When the (11-20) surface of LaAlSi2 in P-3m1 (6.2 Å film) is calculated with rev-vdW-DF2, the work function is 3.94 eV. We ran LDA on the (11-20) surface of BeZn2SeTe2 in P3m1 (6.1 Å film) and found that its electron affinity is 3.76 eV. We ran r2SCAN+D3(BJ) on O3S3Si2Sr2 in Fmmm (remark: doubtful: it includes the strain energy of another functional's geometry) and found that its energy of mixing from SrSiO3 and SrSiS3 in the Pm-3m structure is 273.5 meV/atom. When Fe2Ga3In3Sc8 in I4/mmm is calculated with r2SCAN, the volume is 19.1 Å³/atom.